First-principles data

γ-nickel, (110) face, 3.7-Å-thick slab; LDA (remark: doubtful: it includes the strain energy of another functional's geometry); surface energy 3.42 J/m2; vs experimental value: Ni (Fm-3m): mean surface energy = 2.28 J/m² (crystal-vapor)
ordered In0.5Ga0.5As0.5Sb0.5 (space group R3m), (11-20) face, 6.5-Å-thick slab; PET-OMat-S (machine-learned potential); surface energy 0.34 J/m2
In2PAs (space group R3m), (11-20) surface, 8.5 Å film; r²SCAN; surface energy 0.62 J/m2
TaMoCN (space group P3m1), (11-20) surface, 5.9 Å film; PET-MAD-S 1.6 (machine-learned potential); surface energy 2.31 J/m2
Zn3BeS3Se (space group P3m1), (11-20) face, 9.4-Å-thick slab; PET-OMat-S (machine-learned potential); surface energy 0.24 J/m2
CdMgAsCl (space group P3m1), (11-20) face, 8.8-Å-thick slab; PBEsol+D3 (remark: doubtful: it includes the strain energy of another functional's geometry); surface energy 0.30 J/m2
tetragonal rutile vanadium(IV) oxide, (001) face, 5.4-Å-thick slab; PET-OMat-S (machine-learned potential); surface energy 1.23 J/m2
YB2C2 (space group P4/mbm), (101) face, 10.2-Å-thick slab; PET-OMat-S (machine-learned potential); surface energy 1.82 J/m2